Calculated properties

According to HSE06//r2SCAN+rVV10, restructured pre-fluorinated m-ZrO2(-111) carrying F, after O-to-F exchange of 4.5 O nm⁻² at 2 F per O removed (1.33 nm² surface cell) (remark: a rebuilt layer, which a real surface needn't reach) has a vacuum level shift relative to the unmodified surface, referenced to the electrostatic potential deep in the slab of -0.66 eV.

At the ωB97M(2)//PBE0-D3(BJ) level, the gas-phase reaction HfCl3(NMe2) → HfHCl3 + MeN=CH2 (remark: not checked against measurements) shows a heat of reaction at 298 K (ΔH, negative if exothermic) of 234.5 kJ mol⁻¹.

According to rev-vdW-DF2, SiH3N(CH3)2* on Mo(111) (remark: some starts fell apart, so it may be short-lived) has a ZPE change on adsorption of -0.05 eV, a q_ads (Bader) of -0.67 e, a work function change upon adsorption at one adsorbate per 1.2 nm² of -0.31 eV and a maximum harmonic vibrational wavenumber of the adsorbate of 3020 cm⁻¹.

According to LAK on r2SCAN geometries, a Zn atom (bonded to 5 O; 2.59 Å from the defect) at interstitial H (charge -1; as a hydroxyl; nearest metals Zn at 2.3 Å, Zn at 2.6 Å, Zn at 2.6 Å, In at 2.7 Å and Zn at 2.9 Å) in a-InGaZnO4 (cooling rate 3 K/ps) (remark: such values missed their lab check; a learned potential made the glass; metals trap two of the electrons, and in HSE06 such forms are almost never as stable as charge +1; includes a lasting rearrangement of the glass) has a C_Q (e²qQ/h) of ⁶⁷Zn of 7.3 MHz.

At the r2SCAN+rVV10 level, trifluoroacetylacetone (enol) adsorbed on fluorinated monoclinic HfO2(-111), with 18.3 F per nm² (intact molecule, surface coverage 0.76 nm^-2) (remark: the surface is metastable, as it has a lower form; a bond of the surface opens) shows an adsorbate net charge from Bader analysis of 0.15 e and a ΔE_vac on adsorption of -1.38 eV.

According to DFT (r2SCAN), an additional O atom in a-Ru50Ta50 (avg. over cells, w/o ZPE) (remark: not checked against measurements; for H in metallic glasses such barriers are mostly above the measured ones; a learned potential made the glass) has an activation energy of permeability (per atom, from triplet-state O2 gas) of -1.71 eV and a diffusion energy barrier of 1.73 eV.

According to scalar-relativistic LDA, an isolated neutral B–Zn atom pair (lowest state found, E(AB) − E(A) − E(B)) (remark: not checked against measurements) has an interaction energy at a separation of 0.1 Å of 10542.0 eV, an interaction energy at a separation of 0.125 Å of 7323.8 eV, an interaction energy at a separation of 0.15 Å of 5309.3 eV, an interaction energy at a separation of 0.2 Å of 3015.3 eV, an interaction energy at a separation of 0.25 Å of 1854.0 eV and an interaction energy at a separation of 0.3 Å of 1220.2 eV.

At the r2SCAN+rVV10 level, the reaction In(CH3)2* → InCH3* + CH3* (decomposition of an adsorbed fragment; the group's CH3 moves to a surface Si atom that is three or more bonds from its site, and its In atom bonds to a surface Si atom that is two bonds from its site) at the two atoms of one dimer (Si-In(CH3)2 and Si-CH3) on otherwise bare Si(001)-(2×1) (2.36 nm² surface cell) (remark: this method missed its lab check on barriers; the path was followed in a higher electronic state; the surface rearranged as it relaxed) shows a forward reaction barrier, Ea,fwd of 0.23 eV and a reverse activation energy of 1.81 eV.

At the r2SCAN+rVV10//rev-vdW-DF2 level, cyclo[C(O)CH2CHCHCHCH2CH2CH] adsorbed on Cu(111) (remark: the same calculation in rev-vdW-DF2 missed its lab check) shows a ΔE_form with H2O, CH4 and H2 gases as the energy reference of 9.17 eV.

According to transition-state theory on rev-vdW-DF2//r2SCAN+rVV10, the reaction N-H* + Hf(NMe2)4 → N-Hf(NMe2)3* + HNMe2 (Hf(NMe2)4 = tetrakis(dimethylamido)hafnium) at a full inhibitor layer of 1,2,4-triazole (bound by triazole + NH2* → C2H2N3* + NH3; 3.4 per nm²) on a-Si3N4 with an areal density of 4.3 per nm² for NH2 and 4.3 per nm² for NH (1.16 nm² slab cell, gas phase at 10 Pa) (remark: not checked against measurements; its edge-sharing tetrahedra may be unusually reactive; no saddle was found; one patch of a glass that a learned potential made; the products lie above the transition state; the slab has a lower form; with estimated vibrations) has a decadic logarithm of the reaction probability per incident molecule at 250 °C of -15.9.

At the ωB97M-V//ωB97X-D3(BJ) level, the gas-phase oxidative addition Ir(EtCp) + CH4 → IrH(EtCp)(CH3) (remark: this method missed its lab check on transition metals' reaction enthalpies; strong spin-orbit coupling is left out) shows a heat of reaction ΔH at 298 K of -213.6 kJ mol⁻¹, a molar Gibbs energy change on reaction at 100 °C and a pressure of 1 bar of -154.7 kJ mol⁻¹, a molar Gibbs energy change on reaction at 200 °C and a pressure of 1 bar of -138.8 kJ mol⁻¹, a molar Gibbs energy change on reaction at 300 °C and a pressure of 1 bar of -123.2 kJ mol⁻¹ and a molar Gibbs energy change on reaction at 400 °C and a pressure of 1 bar of -107.8 kJ mol⁻¹.

At the B2GP-PLYP-D3(BJ)//ωB97X-D3(BJ) level, Cl atom loss from gaseous IrHCl3 to form IrHCl2 (remark: not checked against measurements) shows a bond dissociation energy at 0 K of 2.45 eV.

According to HSE06-D3(BJ)//r2SCAN+rVV10 with a CCSD(T) cluster correction, the reaction H* + H* → H2(g) (recombinative desorption) at facing atoms of two dimer rows (Si-H and Ge-H) on H-passivated Si(001)-(2×1) (2.36 nm² surface cell) (remark: r2SCAN+rVV10 missed its lab check on barriers; the path was followed in a higher electronic state) has a forward reaction barrier, Ea,fwd of 2.68 eV.

At the PBE0-D3(BJ) level, gaseous SnMe3(vinyl) shows a closest Sn-C separation between the central atom and its ligands of 2.136 angstrom, a max. Sn-C bond length (central atom to ligand) of 2.148 angstrom, an intrinsic atomic orbital partial charge on the central tin of 1.18 e and a QTAIM atomic charge q(Sn) at the central atom of 1.62 e.

At the transition-state theory on ωB97M-V//r2SCAN+rVV10 level, the reaction [C4H12NSi]* + Ru(cymene)(chd) → [C4H12NSi]Ru(cymene)* + chd (Ru(cymene)(chd) = (1,3-cyclohexadiene)(p-cymene)ruthenium) at a full inhibitor layer of bis(dimethylamino)dimethylsilane (bound by SiMe2(NMe2)2 + H* → SiC4H12N* + C2H7N; 0.7 per nm²) on methylated amorphous SiO2 (a model of SiOCH), with 2.8 Si-CH3 and 1.4 OH per nm² (1.45 nm² cell, gas at 10 Pa) (remark: not checked against measurements; from a constrained structure, not a true saddle; one patch of a glass that a learned potential made; the products lie above the transition state; the slab may have a lower form; the top may be a constrained point on the way into the layer; with estimated vibrations) shows a log10(k/s⁻¹) from the adsorbed state at 250 °C of -11.7.

At the B3LYP-D4/C-PCM level, the third transition state in the aqueous cleavage of the Si-O bond of Si(OH)3-OH by HF with H3PO4 (3 further explicit waters, etchant at 1 mol/L, its parts already together, associative path; at this point: Si-O breaks) shows a silicon–oxygen separation along the bond to the leaving group of 2.281 angstrom and an abs(ν_imag) of 157 cm⁻¹.

According to PBE0-D3(BJ)/SMD//B3LYP-D4, the Si-N cleavage reaction in the SiN_x wet etch by aqueous H2SO4 (model cluster SiF3-N(SiH3)2) (extra explicit H2O: 3, etchant: 1 mol/L, preassociated, mechanism: associative) (remark: this method missed its lab check; the change with temperature is unreliable; ωB97M-V's Si-N barriers are far below those from measured etch rates) has a decadic logarithm of the Eyring–Polanyi rate per bond in s⁻¹ at 80 °C with the pre-formed etchant complex at 1 mol dm⁻³ of 3.4 and a decadic logarithm of the Eyring–Polanyi rate per bond in s⁻¹ at 160 °C with the pre-formed etchant complex at 1 mol dm⁻³ of 3.0.

At the hybrid DFT (HSE06) level, non-defect Al-O bond near the interface of a-Al2O3 covered by a-ZrO2 (1.0 Å into the amorphous Al2O3 from interface 1, total charge 0, reaction: Al-O + H2 → Al-H + H-O) (remark: one path at one site in one model; not checked against measurements) shows a formation energy of the initial state from the neutral site and gas-phase H2 of 1.85 eV, a relative energy of the transition state (zero: separated neutral site and H2 gas molecule) of 2.13 eV and a final-state energy on the reaction path, measured from the unreacted neutral site and isolated H2 of 1.76 eV.

According to DFT-PBEsol, perovskite-type PbTiO3 (film orientation: (001), biaxial strain: -2%, SG: P4mm, axes: pseudocubic, a ≤ b) (remark: the same calculation in PBEsol on the r2SCAN+rVV10 structure missed its lab check) has an optical dielectric constant along the a axis of 7.45, a high-frequency relative permittivity ε∞ in the b direction of 7.45 and a high-frequency dielectric constant along c of 6.92.

At the DFT-PBEsol level, perovskite-type LaScO3 ((111) film, +2% epitaxial strain, P21/c structure) (remark: not checked against measurements) shows a strain energy referenced to the fully relaxed, stress-free cell of 35.8 meV per formula unit and a mean in-plane stress σ∥ (tension positive) of 4.6 GPa.

At the r2SCAN+rVV10 level, the etch step *TiBr + *Br → TiBr2(g) (the Ti is an adatom, and takes Br from the terrace) on Ti(0001) + 3.4 Br nm⁻² (terrace) (1.19 nm² surface cell) (remark: not checked against measurements; r2SCAN+rVV10's magnetism here may be an artefact) shows an E_rxn to the adsorbed product state of 0.01 eV.

According to r2SCAN+rVV10, polar orthorhombic (space group No. 29) Hf0.5Zr0.5O2 co-substituted with La (12.5% of cation sites) and Si (6.25% of cation sites) plus compensating O-site vacancies (3.12% of O sites) (cell and ions relaxed to zero stress, single Hf13Zr13La4Si2O62 SQS cell, single-domain state, 1 along the long axis, 3 along P measured from the fluorite phase) (remark: not checked against measurements; functionals disagree widely) has a d33 of 2.2 pm/V and a clamped-film piezoelectric coefficient d33,f along c of 0.00 pm/V.

According to DFT (LDA), polar orthorhombic (Pca21) HfO2 with Ca on 6.25% of the cation sites and compensating vacancies on 3.12% of the O sites (stress-free, one quasi-random Hf30Ca2O62 cell, uniform polarization reversal through the tetragonal structure) (remark: the same calculation in r2SCAN+rVV10 missed its lab check; the tetragonal structure is distorted; real films switch at far lower fields) has an intrinsic coercive field from max. dE/dP along the path, forward switching of 14.6 MV/cm and a backward-switching intrinsic Ec, from the steepest gradient of the energy–polarization path of 9.8 MV/cm.

According to B3LYP-D4/C-PCM, the second reaction intermediate of Si-Ge bond breaking in the wet etching of SiGe by aqueous HF2⁻ (cluster model SiH(GeH3)(SiH3)-GeH3) (3 further explicit waters, etchant at 1 mol/L, associative path; at this point: with the bond broken and a new group on the center) has a silicon–germanium separation along the bond to the leaving group of 3.526 angstrom, a new-bond length d(Si–F) of 1.690 angstrom and a new bond–leaving group bond angle of 160 degrees.